Crystal & Symmetry & System & Theory & Remark & Result \\
\hline
α-cristobalite SiO₂(101) surface with 4.9 single silanol groups per nm² & - & band of the C-C stretch of CH3 bonded to C (mixed with the antisymmetric N-C stretch of CH2 bonded to C and N; the highest in wavenumber of 3 such; one mode per cell) at the reacting site after the step O-H* + SiMe3(NEt2) → O-SiMe2(NEt2)* + CH4, 1.6 nm² supercell & rev-vdW-DF2 & the product may have lower forms & mean length of the stretching bonds 1.527 Å \\
clean Mo(110) surface & - & band of the antisymmetric C-H stretch of CH3 bonded to Al (2 modes per cell) at the reacting site after the step AlHMe2 → AlMe2* + H*, 1.1 nm² supercell & GGA-PBEsol & such values missed their lab check in r2SCAN+rVV10; the product may have lower forms & harmonic wavenumber (intensity-weighted mean) 3044 cm-1 \\
Ga-vacancy defect near the interface of a pseudomorphically strained Al₀.₂₅Ga₀.₇₅N epilayer on GaN(0001) & - & 4.2 Å into the Al0.25Ga0.75N from interface 1, the Ga face, (0001), of GaN against Al0.25Ga0.75N, at a site bonded to 4 N, Fermi level at the VBM of GaN, against α-Ga & HISS & one site in one model; the defect moves or rebonds away from this site; not converged with the cell's size; a hybrid's energy for a metal is a doubtful reference; not checked against measurements & formation energy (charge +4) 4.38 eV; formation energy (charge +3) 4.90 eV \\
TiN(111) with NH adsorbed at 100% of the lattice positions that the next N atoms would occupy & - & S atom (in F4S, which has no bond to the surface; bonded to 4 F) of reacted SF6 (split into F4S (with no bond to the surface) and 2 × F (on Ti)), adsorption density 1.08 nm⁻² & r²SCAN on r²SCAN+rVV10 geometries & an idealized termination; other products may be lower; a charge-transfer final state, so the main line may lie higher & Bader charge of S (with the core hole, counting its charge) 1.87 e; adsorbate's gain of Bader electrons with the core hole (which overstates the charge transfer) 1.02 \\
(CH₃)₃CNH₂* → CH₃C(CH₂)(CH₃)NH₂* + H* on acac-precovered Ru(0001) (2.5 acac/nm²) & - & 1.59 nm² cell, acac: acetylacetonate & optB88-vdW//rev-vdW-DF2 & the same calculation in rev-vdW-DF2 missed its lab check on clean surfaces' barriers & activation barrier from the adsorbed reactant 0.37 eV \\
bixbyite In₂O₃ & - & vacancy–N complex (V_{In}–N_{O}), charge 0, spin 1, on the In site with 6 O at a mean 2.19 Å, about C1 symmetry, nucleus: In with 5 O at 2.13 to 2.17 Å and 1 N at 2.50 Å, 2.5 Å from the atom with the most spin & PBEsol on HSE06 geometries & - & quadrupole coupling eQVzz/h of ¹¹⁵In 183 MHz; net spin on the atom (in its Voronoi cell) 0.038 electrons \\
4H-SiC & - & P–P complex (P_{Si}–P_{C}), hk configuration, C(h) and Si(k) sites, total magnetic moment 1 μ_B for q = +1 and 0 μ_B for q = 0 & DD-r²SCAN & one charge is never the lowest (negative U); from an extrapolated curve; such barriers missed their lab check, and real ones can be far lower & classical capture barrier from the configuration-coordinate curves (electron capture at charge +1) 0.04 eV; classical capture barrier from the configuration-coordinate curves (hole capture at charge 0) 1.16 eV \\
amorphous In-Ga-Zn-O (In:Ga:Zn = 2:3:1) & - & Ga atom (bonded to 5 O at 1.89 to 2.07 Å), quenched, defect-free, sample ID 7 & r²SCAN & such values missed their lab check; a learned potential made the glass & quadrupole coupling C_Q of ⁷¹Ga -20.5 MHz; field-gradient asymmetry η 0.60 \\
C₃≡Si• centre near the nitrided SiO₂/4H-SiC interfaces on the polar faces & - & 0.7 Å into the 4H-SiC from interface 1, the Si face, (0001), of 4H-SiC against nitrided SiO2, total charge 0, reaction: Si-H + HF → Si-F + H2 & r²SCAN+rVV10 + transition-state theory with a kT/h prefactor & one path at one site in one model; the products have a lower arrangement; not checked against measurements & log10 of the zero-point-corrected reverse rate per second (at 125 °C) -20.0; log10 of the zero-point-corrected reverse rate per second (at 400 °C) -6.3 \\
the gas-phase oxidative addition Pt(CH2CHCH2)2 + CH3CH2I → Pt(CH2CHCH2)2(C2H5)I & - & - & ωB97X-D3(BJ) & - & activation entropy at 298 K and 1 bar (from separated reactants, singlet path) -158.0 J/(mol K); zero-point contribution to the activation enthalpy (from separated reactants, singlet path) -3.3 kJ/mol \\
SiHCl₂ on Si-terminated tetragonal MoSi₂(112) with 2.4 (CH₃)₃CN nm⁻² preadsorbed & - & 1.65 nm² surface supercell & rev-vdW-DF2 & the layer rearranges into a higher form than its reference, and a lower one may exist & net Bader charge on the adsorbate -0.34 e; work function change on adsorption 0.42 eV; highest harmonic wavenumber of the adsorbate 2169 cm-1 \\
hydroxylated (001) surface of anatase TiO₂ with 4.7 terminal OH groups per nm² & - & F atom (bonded to B; one of 3 alike) of intact adsorbed BF3, adsorption density 0.78 nm⁻² & PBEsol ΔSCF on r²SCAN+rVV10 geometries & not checked against measurements; the real surface's full reconstruction is left out & core-level F 1s binding-energy shift (relative to F bonded to B in gaseous BF3) -3.71 eV \\
reaction Co(iPr-dad)2* → Co(CH3CH(CH3)NCHCNCH(CH3)CH3)(iPr-dad)* + H* on Si-terminated CoSi2(111) precovered with 5.4 Cl per nm² & - & 1.49 nm² cell, iPr-dad: 1,4-diisopropyl-1,4-diazabutadiene & harmonic transition-state theory on r²SCAN+rVV10//rev-vdW-DF2 & the same calculation in rev-vdW-DF2 missed its lab check on clean surfaces' barriers; the barrier may be too high, as the path starts above the reactants' lowest state; any barrier to entering the layer is left out; may be too fast, as any rise to the separated fragments isn't counted & log10 of the reaction probability per collision from the gas (300 °C, if the layer doesn't block it) -1.4 \\
hydroxylated monoclinic HfO₂(-111) surface (2.3 terminal OH/nm², 2.3 bridging OH/nm²) & - & adsorbed product of the step O-H* + Sb(NMe2)3 → O-Sb(NMe2)2* + HNMe2, adsorption density 0.76 nm⁻² & r²SCAN on r²SCAN+rVV10 geometries & the product may have lower forms & shift of the vacuum level by the adsorbate (relative to the adsorbate-free surface) -0.84 eV \\
reaction Rh(acac)(cod)* → Rh(CH3C(O)CHC(CH2)O)(cod)* + H* on Rh(111) precovered with 23.5 B per nm² & - & 1.57 nm² cell, acac: acetylacetonate, cod: 1,5-cyclooctadiene & harmonic transition-state theory on r²SCAN+rVV10//rev-vdW-DF2 & the same calculation in rev-vdW-DF2 missed its lab check on clean surfaces' barriers; the surface itself rearranges; an adsorbed state may be short-lived; the layer has a lower arrangement that the search missed; the search may have missed a lower arrangement of the layer; the slab's lower magnetic state isn't used; may be too fast, as any rise to the separated fragments isn't counted & log10 of the forward rate constant in s⁻¹ (200 °C) -0.1; log10 of the forward rate constant in s⁻¹ (300 °C) 2.1; log10 of the forward rate constant in s⁻¹ (400 °C) 3.6 \\
Au_i in a-SiN:H ([H] = 20 at.%) & - & in charge state +1, EF = (E_VBM + E_CBM)/2, averaged over the most favourable site per cell & r²SCAN+rVV10 on r²SCAN geometries & not checked against measurements; the glass is a bond-switching model; the guest binds to a flaw of the glass in some cells & solution energy (against bulk Au) 1.43 eV; solution energy (against a free Au atom) -2.38 eV \\
HfZrO4 & Pc & La on Zr's site next to Ta on Hf's site, polar orthorhombic phase, Hf and Zr in alternate (001) planes, charge +1, spin 1/2, about C1 symmetry, nucleus: Hf with 7 O at 2.02 to 2.28 Å, 4.02 Å from the atom with the most spin & HSE & a lower, rearranged state exists; the isotropic part lacks core polarization & isotropic ¹⁷⁷Hf hyperfine coupling a 14.8 MHz; axial ¹⁷⁷Hf hyperfine coupling b (A∥ = a + 2b) 5.07 MHz \\
2H-MoTe2 (P63/mmc) with Ta on 4.17% of the Mo sites (5.4×10²⁰ cm⁻³) & - & bulk layered crystal, periodic array of neutral dopants, at the undoped r2SCAN+rVV10 lattice, no spin-orbit coupling & TASK on r²SCAN+rVV10 geometries & the same calculation in HSE06 missed its lab check & rise of the absorption edge (undoped host with as many holes in rigid bands) 0.100 eV; optical effective mass (undoped host with as many holes in rigid bands) 1.13 m_e; unscreened plasma energy (undoped host with as many holes in rigid bands) 0.813 eV \\
a 5-atom Bi cluster on hydroxylated α-Al2O3(0001), with 15.3 bridging OH per nm² & - & lowest form found, unreacted with the surface & GGA-PBEsol & the same calculation in r2SCAN+rVV10 missed its lab check; a cluster changed between flat and heaped in this method; the flat form isn't level & binding energy per atom against isolated adatoms (positive if bound) 1.89 eV; energy to detach one atom as an isolated adatom 1.28 eV; binding energy per atom against free atoms (positive if bound) 2.34 eV; energy to split into adsorbed clusters of 3 and 2 atoms 1.97 eV \\
HfF₄(100) facet & - & ligand transfer F* + Zn(CH3)2 → CH3* + ZnF(CH3), which hands CH3 to a top Hf atom (originally bonded to 6 F), surface unit cell of 1.52 nm² & HSE06-D3(BJ)//r²SCAN+rVV10 & not checked against measurements & adsorption energy before reaction (negative if bound) -0.78 eV; reaction energy (from the separated reactants to the separated products) 1.12 eV; reaction energy (from the separated reactants to the adsorbed products, before desorption) -0.75 eV; desorption energy of the gaseous product 1.87 eV \\
Pca2₁ HfO₂ with 6.25% La on cation sites, compensated by vacancies on 1.56% of O sites & - & (111) film, 0% biaxial strain, Hf₃₀La₂O₆₃ SQS cell, homogeneous polarization switching with polar and spacer layers interchanged & HSE06 on r²SCAN+rVV10 geometries & another path to the same state is lower & theoretical band gap (at the transition state) 5.21 eV \\
clean (10-10) surface of wurtzite ZnO & - & N atom (in C4H13N2Si; bonded to 2 C and Si) of the adsorbed product of the step SiH(NMe2)3 → SiH(NMe2)2* + NMe2*, adsorption density 0.75 nm⁻² & PBEsol ΔSCF on r²SCAN+rVV10 geometries & not checked against measurements; the product may have lower forms & core-level N 1s binding-energy shift (relative to N bonded to 2 C and Si in gaseous SiH(NMe2)3) 0.68 eV \\
Sc3OsC4 & Immm & - & RPBE & not checked against measurements; the lattice has imaginary phonons at 295 K in one or more functionals & ballistic conductance per area (across the (001) plane) 0.185 ×10¹⁵ S/m²; ballistic conductance per area (across the (100) plane) 0.300 ×10¹⁵ S/m²; ballistic conductance per area (across the (010) plane) 0.655 ×10¹⁵ S/m²; ballistic conductance per area (across the (110) plane) 0.468 ×10¹⁵ S/m²; ballistic conductance per area (across the (101) plane) 0.298 ×10¹⁵ S/m²; ballistic conductance per area (across the (011) plane) 0.621 ×10¹⁵ S/m² \\
monoclinic ZrO₂ & P2₁/c & Ti–C complex (Ti_{Zr}–C_{O}), charge -1, spin 1/2, on the O site with 4 Zr at a mean 2.21 Å, about C1 symmetry, nucleus: Ti with 6 O at 1.91 to 2.42 Å and 1 C at 1.99 Å, part of the defect, 1.99 Å from the atom with the most spin & DD-PBE0 on HSE06 geometries & transition-metal guests' couplings missed their lab check; this charge is never the stable one; the orbital term is left out, and may be large & axial ⁴⁷Ti hyperfine coupling b (A∥ = a + 2b) -0.58 MHz \\